Computed values

Q: What does HSE06 on r²SCAN+rVV10 geometries give for polar Pca2₁ ZrO2 containing Sr on 6.25% of cation sites together with compensating O-site vacancies on 3.12% of O sites ((111) thin film under -2% biaxial strain, one quasirandom Zr30Sr2O62 supercell) (remark: not checked against measurements)?
A: The calculated E_gap (counting any defect levels) is 5.2 eV.

Q: What does DFT-PBEsol give for the P21/c monoclinic phase of Hf0.5Zr0.5O2 with Al dopants at 6.25% of cation sites and charge-neutralizing O vacancies at 1.56% of sites (Hf15Zr15Al2O63 SQS supercell, one configuration, matched to the polar phase's (001) plane at -3% biaxial strain, own lowest-energy orientation) (remark: not checked against measurements)?
A: The calculated E_gap (counting any defect levels) is 3.6 eV.

Q: What does DFT (r2SCAN) give for monoclinic (P21/c) HfO2 with Si on 6.25% of the cation sites (clamped to the polar phase's (001) plane at -1% biaxial strain, in its own lowest orientation, one quasi-random Hf30Si2O64 cell) (remark: not checked against measurements; the monoclinic phase is strongly distorted)?
A: The calculated E_gap (counting any defect levels) is 4.9 eV.

Q: What does hybrid DFT (HSE06) give for monoclinic (P21/c) ZrO2 with Gd on 3.12% of the cation sites and Ta on 3.12% of the cation sites (stress-free, one quasi-random Zr30GdTaO64 cell) (remark: not checked against measurements; 4f levels left out)?
A: The calculated E_gap (counting any defect levels) is 5.2 eV.

Task: estimate the HSE06 on r²SCAN+rVV10 geometries result for polar Pca2₁ Hf0.5Zr0.5O2 containing Mg on 3.12% of cation sites together with compensating O-site vacancies on 1.56% of O sites (Zr16Hf15MgO63 SQS supercell, one configuration, matched to the polar phase's (001) plane at -1% biaxial strain, own lowest-energy orientation) (remark: not checked against measurements).
Answer: calculated E_gap (counting any defect levels) 5.3 eV

Task: estimate the HSE06 on r²SCAN+rVV10 geometries result for lanthanum- and fluorine-doped tetragonal HfO2 (space group P42/nmc) with La on 6.25% of the cation sites and F on 3.12% of the anion sites (stress-free, Hf30La2O62F2 SQS supercell, one configuration) (remark: not checked against measurements).
Answer: calculated E_gap (counting any defect levels) 6.3 eV

Q: What does r²SCAN+rVV10 give for Ga-doped tetragonal (P42/nmc) ZrO2 with Ga on 12.5% of cation sites and compensating vacancies on 3.12% of O sites (Zr28Ga4O62 SQS supercell, one configuration, matched to the polar phase's (001) plane at 0% biaxial strain, own lowest-energy orientation) (remark: not checked against measurements; the tetragonal cell is distorted, and is tetragonal only on average)?
A: The calculated E_gap (counting any defect levels) is 4.2 eV.

Q: What does DFT (r2SCAN) give for the P21/c monoclinic phase of HfO2 with La dopants at 12.5% of cation sites and charge-neutralizing O vacancies at 3.12% of sites (stress-free, Hf28La4O62 SQS supercell, one configuration) (remark: not checked against measurements)?
A: The calculated E_gap (counting any defect levels) is 4.2 eV.